First-principles data

C$_{14}$H$_{12}$Cl$_6$Si$_2$ (No. 2), at 0.5 GPa
functional: DFT (LDA)
remark: doubtful
hole mass (harmonic mean over directions): 5.012 m_e

Ti2Ir5Mn (Amm2)
functional: DFT (r2SCAN)
density of states within about 0.2 eV of the Fermi level: 0.710 states/eV per atom
spin polarisation near the Fermi level: 0.63 %
largest spin moment on one atom: 3.552 μB